PBEsol run on Hf15Te10Br2 (space group Cm), far pair finished: DOS within ~0.4 eV of EF = 0.503 states/eV per atom
PBEsol run on B2 Mn1 Mo4 Si1 (space group Fmmm), Fe replacing Mo, 1 in every 16 substituted (remark: not the ground state) finished: DOS within ~0.4 eV of EF = 0.660 states/eV per atom, spin polarization around the Fermi energy = 9.87 %, total spin magnetic moment of the cell = 9.593 μ_B, maximum local spin moment = 1.831 μ_B
HSE06 run on γ′-Ni3Al (space group Pm-3m), Zn replacing Ni, 1 in every 24 substituted finished: DOS within ~0.4 eV of EF = 0.297 states/eV per atom, spin polarization around the Fermi energy = -7.59 %, total spin magnetic moment of the cell = 9.506 μ_B, maximum local spin moment = 0.695 μ_B
PBEsol run on Al8 Cu1 Mo1 Ta1 (space group Cm), neutral Cu-on-Al antisite (next to 7 Al, 3 Cu and 2 Mo), cell size N_atoms = 33 (remark: doubtful: the average over energy may be far from the value at the Fermi level itself, and can even change the other way) finished: DOS within ~0.4 eV of EF = 0.275 states/eV per atom
optB88-vdW run on MgPd7As2Te2 (space group I4/mmm) finished: DOS within ~0.4 eV of EF = 0.412 states/eV per atom
HSE06 run on Ba1 Mg11 Zn1 (space group C2/m), neutral native Mg interstitial, cell size N_atoms = 52 finished: DOS within ~0.4 eV of EF = 0.367 states/eV per atom
PBEsol run on Ni1 V7 (space group Im-3m), Cu replacing Ni, 1 in every 4 substituted finished: DOS within ~0.4 eV of EF = 1.341 states/eV per atom
r2SCAN run on Co1 H6 K2 Mg1 (space group P-3) finished: DOS within ~0.4 eV of EF = 0.281 states/eV per atom
PBEsol run on S1 Ti1 (space group P6_3/mmc), Fe replacing Ti, 1 in every 18 substituted finished: DOS within ~0.4 eV of EF = 0.600 states/eV per atom, spin polarization around the Fermi energy = -1.54 %, total spin magnetic moment of the cell = 2.375 μ_B, maximum local spin moment = 2.393 μ_B
r2SCAN run on Pd3AuSn2Sb6 (space group R-3) finished: DOS within ~0.4 eV of EF = 0.432 states/eV per atom
r²SCAN+D3(BJ)-ATM run on Nb2 O7 Sr3 (space group I4/mmm), vanadium replacing Nb, 1 in every 4 substituted finished: DOS within ~0.4 eV of EF = 0.196 states/eV per atom, spin polarization around the Fermi energy = 4.13 %, total spin magnetic moment of the cell = 3.004 μ_B, maximum local spin moment = 1.844 μ_B
rev-vdW-DF2 run on Al8 Cu2 Ir1 Ru1 (space group C222), neutral Cu-on-Al antisite (next to 11 Al, 2 Cu and 2 Ru), cell size N_atoms = 36 finished: DOS within ~0.4 eV of EF = 0.368 states/eV per atom
HISS run on CaCu2Sb2O4Se2 (space group I4/mmm), neutral Se interstitial, 44-atom cell finished: DOS within ~0.4 eV of EF = 0.199 states/eV per atom
PBEsol run on Hf5NiSb3 (space group P63/mcm) finished: DOS within ~0.4 eV of EF = 0.622 states/eV per atom
HISS run on Ca2 Ga1 Ir2 Si1 (space group P4mm), Y replacing Ca (8-fold site), 1 in every 8 substituted finished: DOS within ~0.4 eV of EF = 0.334 states/eV per atom
PBEsol run on Ca6 Ga1 Zn5 (space group Cmmm), neutral Ca-site vacancy (next to 1 Ga and 7 Zn), cell size N_atoms = 36 finished: DOS within ~0.4 eV of EF = 0.622 states/eV per atom
r2SCAN run on Rh6 Ta1 Ti9 (space group Cm), far configuration finished: DOS within ~0.4 eV of EF = 0.807 states/eV per atom, defect pairing energy (negative when pairing is favourable) = -0.664 eV
r²SCAN+SOC run on V3Ru5 (space group Pbam) finished: DOS within ~0.4 eV of EF = 0.523 states/eV per atom
r2SCAN run on Ge1 N1 Ta3 (space group Cmcm), As replacing Ge, 1 in every 6 substituted finished: DOS within ~0.4 eV of EF = 0.418 states/eV per atom
LDA run on La7 Mg1 (space group Fm-3m), neutral Mg-on-La antisite (next to 12 La), cell size N_atoms = 32 finished: DOS within ~0.4 eV of EF = 1.246 states/eV per atom
HISS run on NbMn4In (space group F-43m) finished: DOS within ~0.4 eV of EF = 0.100 states/eV per atom, spin polarization around the Fermi energy = 49.26 %, maximum local spin moment = 4.162 μ_B
HSE06 run on tetragonal Pt2Si finished: DOS within ~0.4 eV of EF = 0.210 states/eV per atom
r²SCAN+SOC run on C2 Ta1 Ti3 (space group R-3m), B replacing C (next to 6 Ti), 1 in every 8 substituted finished: DOS within ~0.4 eV of EF = 0.648 states/eV per atom
LDA run on CrTeSe4 (space group P2/m) finished: DOS within ~0.4 eV of EF = 0.363 states/eV per atom, spin polarization around the Fermi energy = 55.21 %, maximum local spin moment = 2.370 μ_B